Simulation summary

We ran r²SCAN on Mg diffusion in bulk hcp Ru (remark: this method missed its lab check) and found that its ΔE_sub of Mg relative to the most stable Mg state there is 0.00 eV and its relative energy of the substitutional Mg–vacancy pair on Ru sites, referenced to the most stable Mg state there is 2.55 eV. We ran HSE06 on As substituting for Si at the Σ3 (111)[1-10] symmetric tilt grain boundary in diamond-cubic Si (charge 0, one solute atom per 1.16 nm²) (remark: not checked against measurements; a carrier is delocalized, so it depends on the cell's size) and found that its E_seg at the most favorable segregation site, relative to a substitutional site in bulk Si (negative if bound) is -0.04 eV. We ran transition-state theory on r2SCAN+rVV10 on the reaction Y-O-H* + SiH(NMe2)3 → Y-O-SiH(NMe2)2* + HNMe2 (next cycle's ligand exchange; following O-H* + YCp3 → O-Y(C5H5)2* + CpH and then O-Y(C5H5)2* + H2O → O-Y(C5H5)(OH)* + CpH and then O-Y(C5H5)(OH)* + H2O → O-Y(OH)2* + CpH; the grafted Y is bonded to three O and one OH of the surface) on α-cristobalite SiO2(101) with 4.9 single silanols per nm² (1.63 nm² cell) (remark: this method missed its lab check on barriers; a barrierless path may exist; a higher saddle may lie on the way; a surface group had already gained or lost an atom, unlike in the equation; the reference surface relaxed to a lower form; the starting fragment isn't quite the equation's) and found that its base-10 log of the elementary-step rate constant, in s⁻¹, from the adsorbed initial state at 100 °C is -2.7, its base-10 log of the elementary-step rate constant, in s⁻¹, from the adsorbed initial state at 200 °C is 0.3, its base-10 log of the elementary-step rate constant, in s⁻¹, from the adsorbed initial state at 300 °C is 2.2 and its base-10 log of the elementary-step rate constant, in s⁻¹, from the adsorbed initial state at 400 °C is 3.5. When an O atom (bonded to 1 In, 1 Ga and 1 Zn; 3.31 Å from the defect) at an O vacancy with one H 2.1 Å away (charge -1; as H on metal; the missing O was bonded to 2 In, 1 Ga and 1 Zn; the metals nearest to the vacant site are In at 1.3 Å, In at 2.1 Å, Ga at 2.3 Å, Zn at 2.7 Å and Ga at 3.4 Å) in a-InGaZnO4 cooled at a rate of 3 × 10¹² K/s is calculated with HSE06 on r2SCAN geometries (remark: such values missed their lab check; a learned potential made the glass; metals trap two of the electrons, and in HSE06 such forms are almost never as stable as charge +1), the electric quadrupole coupling constant C_Q of the O-17 nucleus is 4.42 MHz. We ran PBEsol on HSE06 geometries on Au replacing Si (Au_Si) in 3C-silicon carbide [F-43m, cubic] (3C polytype, charge +1, spin 1, about C1 symmetry, nucleus: Si with 4 C at 1.87 to 1.88 Å, 1.87 Å from the atom with the most spin) (remark: the ground state is unsure; the isotropic part lacks core polarization) and found that its Fermi-contact hyperfine coupling a for silicon-29 is 6.05 MHz and its ²⁹Si anisotropic hyperfine parameter b (with A∥ = a + 2b) is 0.11 MHz. We ran rev-vdW-DF2 on an ordered monolayer of the phosphonic acid C12H24F3O3P (R-PO(OH)2 → RPO3H* + ½ H2, R = 12,12,12-trifluorododecyl) on Cu(100) (clean surface) (3.94 molecules per nm², 1 per cell) and found that its n(gauche) for the tail bonds is 0 per cell, its average number of bonds formed with the substrate is 3 per molecule and its mean bonding distance between oxygen in the molecule and copper in the surface is 2.12 Å. When interstitial Li (Li_i) in monoclinic arsenic selenide is calculated with DD-RSH-CAM (remark: the carriers may be the host's own; a lower state may be missing; a further charge may be stable; this method missed its lab check), the sole stable charge state is 1 e. We ran a collision-limit estimate on PBE0-D3(BJ) on the gas-phase reaction Zr(tBu)(OMe)3 → Zr(OMe)3 + tBu (remark: not checked against measurements) and found that its upper-limit estimate of log10(k∞ / s⁻¹) at T = 300 °C is -1.2 and its upper-limit estimate of log10(k∞ / s⁻¹) at T = 400 °C is 2.0. We ran harmonic transition-state theory on RPBE//rev-vdW-DF2 on AlCl3* → AlCl2* + Cl* on Al-terminated RuAl(100) with 14.9 Al/nm² preadsorbed (1.07 nm² cell) (remark: the layer is metastable; may be too fast, as any rise to the separated fragments isn't counted) and found that its lg(k_fwd/s⁻¹) at 200 °C is 10.1, its lg(k_fwd/s⁻¹) at 300 °C is 10.6, its lg(k_fwd/s⁻¹) at 400 °C is 11.0 and its log10 of the fraction of gas-phase collisions with the surface that lead to reaction at 300 °C is -0.1. We ran PBE0-D3(BJ) on r2SCAN+rVV10 geometries on the reaction B-O + H2 → B-H + H-O of one molecule with one B-O bond in borosilicate glass (Si30B8O72 model, Si:B = 15:4) (at the bond with the lowest transition state found) (remark: barely checked against measurements; the glass is a bond-switching model; probably about 0.2 eV too low, to judge by coupled cluster on molecules) and found that its energy barrier relative to the most stable pre-reaction complex at the bond is 1.82 eV. When silicon-doped GaP (F-43m) with a dopant concentration of 3.9×10²⁰ atoms/cm³ (1.56% of the gallium replaced) (periodic array of neutral dopants, at the undoped r2SCAN lattice, no spin-orbit coupling) is calculated with r²SCAN (remark: not checked against measurements), the band velocity renormalization v/v_undoped at the Fermi surface (corrected for Brillouin-zone folding) is 0.95, the unfolded spectral weight at the Fermi level is 84 %, the site-projected band weight on Si (Fermi surface) is 4.1 % and the contribution of the replaced host atom to the band at the Fermi surface before doping is 1.0 %. We ran r2SCAN+rVV10 on a surface Si atom (bonded to H, Si and Ge, and to S of the adsorbate; 0.1 Å above the adsorbate-free surface's top heavy atom) beside adsorbed atomic S on H:Si0.5Ge0.5(100)-(2×1) with both atoms of every dimer singly H-terminated (coverage 0.82 per nm²) (remark: one random arrangement of the alloy; a bond of the surface opens) and found that its silicon–hydrogen bond length is 1.49 Å, its bonded Si–Si distance is 2.36 Å, its silicon–germanium bond length is 2.39 Å and its silicon–sulfur bond distance to the adsorbate is 2.15 Å. When the etch step (*N)(*O)2Si(NH2) + HCl(g) → (*N)(*O)2SiCl + NH3(g) (HCl replacing NH2) on amorphous Si2N2O with surface concentrations [NH2] = 1.7 nm⁻², [OH] = 3.4 nm⁻² and [NH] = 3.4 nm⁻² (at the Si that starts bonded to O at 1.63, O at 1.64, N at 1.71 and N at 1.72 Å, whose 1.71 Å bond breaks, 1.18 nm² cell) is calculated with transition-state theory on HSE06-D3(BJ)//r2SCAN+rVV10 (remark: r2SCAN+rVV10 missed its lab check on barriers; a higher saddle may lie on the way; its edge-sharing tetrahedra may be unusually reactive; one patch of a glass that a learned potential made; one site of one small amorphous model; the saddle covers only a later part of the step; the surface is metastable, as it has a lower form), the decadic logarithm of the barrier-crossing frequency per vacant site in s⁻¹ from the gas at 1 Torr and 250 °C is 1.4 and the decadic logarithm of the barrier-crossing frequency per vacant site in s⁻¹ from the gas at 1 Torr and 600 °C is 1.6. When interstitial H (charge +1; 0.2 Å into the monoclinic HfO2 from the interface; nearest its centre are H at 0.0 Å, O at 1.0 Å and O at 1.9 Å) in a stack of monoclinic HfO2(001)/amorphous SiO2 stack is calculated with PBEsol on HSE06 geometries (remark: atoms' shifts narrowly missed their lab check; one small model of the interface), the defect-induced initial-state Hf 4f core-level shift for one atom 2.9 Å from the defect center is 0.33 eV, the mean defect-induced chemical shift of the oxygen 1s binding energy (initial state, 2 atoms at 3.0 Å from the defect centre) is 0.27 eV, the defect-induced initial-state O 1s core-level shift for one atom 3.1 Å from the defect center is 0.33 eV, the defect-induced initial-state Hf 4f core-level shift for one atom 3.2 Å from the defect center is 0.37 eV, the defect-induced initial-state O 1s core-level shift for one atom 3.2 Å from the defect center is 0.25 eV and the defect-induced initial-state Si 2p core-level shift for one atom 3.4 Å from the defect center is 0.28 eV. We ran HSE06 on r2SCAN geometries on an O atom (bonded to 1 Ga and 3 Zn; 3.29 Å from the defect) at an O vacancy (charge +2; the missing O was bonded to 4 Zn; nearest metals Zn at 2.1 Å, Zn at 2.6 Å, Zn at 2.8 Å, Zn at 2.9 Å and Ga at 3.5 Å) in amorphous multicomponent oxide with In, Ga and Zn cations in a mole ratio of 1:3:6 (remark: such values missed their lab check; a learned potential made the glass) and found that its electric quadrupole coupling constant C_Q of the O-17 nucleus is 1.63 MHz. When tin-doped InSb (F-43m) with a dopant concentration of 4.5×10²⁰ atoms/cm³ (3.12% of the antimony replaced) (periodic array of neutral dopants, at the undoped r2SCAN+rVV10 lattice, no spin-orbit coupling) is calculated with TASK on r2SCAN geometries (remark: the same calculation in HSE06 missed its lab check), the computed doping-induced band gap change between the host-like band edges is -0.032 eV. When the transition state of the gas-phase ligand exchange SiH(N(CH3)2)3 + SiH2Cl2 → SiCl(N(CH3)2)3 + SiH3Cl (singlet path) is calculated with ωB97X-D3(BJ), the magnitude of the imaginary vibrational frequency is 150 cm^-1, the Si···Si separation in the additional bonding interaction between the two reactants is 3.04 Å, the Mayer bond index of the additional Si–Si bond between the reactant fragments is 0.15 and the Hirshfeld partial charge summed over the first reactant's atoms is 0.33 e. When an ordered monolayer of the thiol C6H6S (R-SH → RS* + H*, R = phenyl, H* on a surface anion) on bare anatase TiO2(101) slab (5.17 molecules per nm², 2 per cell) is calculated with optB88-vdW on rev-vdW-DF2 geometries (remark: not checked against measurements; not every molecule is bonded to the surface; protons moved, so the layer isn't quite the equation's product), the SAM formation energy per molecule vs the unfunctionalized surface and gas-phase precursor (negative if exothermic) is -0.96 eV. When vacancy-mediated migration of K in TaN (tantalum mononitride) [P-6m2, hexagonal] (on Ta's site, paired with a vacancy of Ta) is calculated with PBEsol on r2SCAN geometries (remark: the same calculation in r2SCAN missed its lab check; a structure wasn't relaxed in its final electronic state), the Q at fixed vacancy concentration is 2.76 eV. We ran r2SCAN on r2SCAN+rVV10 geometries on 2H-MoTe2 (P63/mmc) with I on 6.25% of the Te sites (1.6×10²¹ cm⁻³) (bulk layered crystal, periodic array of neutral dopants, at the undoped r2SCAN+rVV10 lattice, site symmetry 3m, no spin-orbit coupling) (remark: not checked against measurements; another form is close in energy, and other methods may prefer it; its carriers are neither clearly free nor bound) and found that its computed mean energy of the in-gap impurity band above the valence band maximum is 0.74 eV, its computed bottom of the impurity band in the band gap, measured from the valence band maximum is 0.41 eV, its computed upper edge of the in-gap impurity band relative to the VBM is 1.24 eV, its filling fraction of the dopant-induced band in the gap is 47 %, its fraction of the in-gap impurity band localized on I is 3 % and its weight on the first coordination shell of I of the impurity band (IB) within the bandgap is 65 %. We ran harmonic transition-state theory on r2SCAN+rVV10//rev-vdW-DF2 on the decomposition of surface-bound SiH2I2 to surface-bound SiHI2 and H on Si-terminated MnP-type RhSi(011) (b < a < c) bearing a F precoverage of 10.1 per nm² (1.58 nm² cell) (remark: the same calculation in rev-vdW-DF2 missed its lab check on clean surfaces' barriers; the surface itself rearranges; the layer rearranges into a lower form than its reference; the layer has a lower arrangement that the search missed; the barrier may be too high, as the path starts above the reactants' lowest state; counts from the reactant's rearranged layer; the top may be too high, as its layer is in a higher form than the reactant's; may include a further rebuilding of the surface) and found that its lg(k_fwd/s⁻¹) at 200 °C is -12.9, its lg(k_fwd/s⁻¹) at 300 °C is -8.5 and its lg(k_fwd/s⁻¹) at 400 °C is -5.4. When an O atom (neighbours Zn at 2.10 Å (which has 4 O), In at 2.19 Å (5 O), Zn at 2.21 Å (5 O), In at 2.30 Å (6 O); 2.35 Å from the defect) at an O vacancy (charge +2; the missing O was bonded to 2 In and 2 Zn; nearest metals Zn at 2.1 Å, In at 2.3 Å, Zn at 2.5 Å, In at 3.0 Å and In at 3.6 Å) in In-Zn-O in the amorphous phase (In:Zn at. ratio 1:1) is calculated with LAK ΔSCF on r2SCAN geometries (remark: not checked against measurements; a learned potential made the glass; includes a lasting rearrangement of the glass; without the cell's charged background, about 0.2 eV higher per unit of positive charge), the O 1s core-level shift (CLS) from the mean O binding energy in the pristine film is 0.23 eV. We ran r2SCAN ΔSCF on r2SCAN+rVV10 geometries on a surface Ge atom (bonded to 3 Ge, and to Zn of the adsorbate; 0.4 Å below the adsorbate-free surface's top heavy atom; one of 2 alike) beside the adsorbed product of the step ZnEt* → Zn* + Et* (earlier: ZnEt2 dissociates at its bond to Et) on unpassivated germanium (100) in the p(2×2) tilted-dimer structure (coverage 0.78 per nm²) (remark: its lab check passed, but had no case like this; a 3p hole stands in for the 3d one; the product may have lower forms) and found that its Ge 3d5/2 binding energy (referenced to the vacuum level of the adsorbate-free surface, calibrated to one measured line) is 33.58 eV, its Ge 3d5/2 CLS relative to the substrate component is -0.22 eV, its Ge 3d5/2 core-level shift excluding final-state screening, relative to the same line of the substrate is -0.12 eV and its relaxation contribution to the Ge 3d5/2 chemical shift with respect to the substrate peak is -0.10 eV. When an O atom (neighbours Ga at 1.98 Å (which has 6 O), In at 2.12 Å (5 O), In at 2.12 Å (5 O), Ga at 2.34 Å (5 O)) in In-Ga-O in the amorphous phase (In:Ga at. ratio 1:2) (defect-free, quenched sample 2, 1 eV broadening, energy scale calibrated to ZnO's measured peak) is calculated with LAK with a full core hole on r2SCAN geometries (remark: such values missed their lab check; a learned potential made the glass), the oxygen K-edge photoabsorption onset (defined by σ reaching 0.25 Mb) is 531.21 eV, the O K-edge XAS centroid (528–548 eV) is 538.68 eV, the energy position of peak 1 of 3 in the O K-edge X-ray absorption near-edge structure is 532.2 eV, the E_peak (O K-edge XAS, 2nd of 3 peaks) is 534.8 eV and the O K-edge XANES peak position (peak 3 of 3) is 539.7 eV.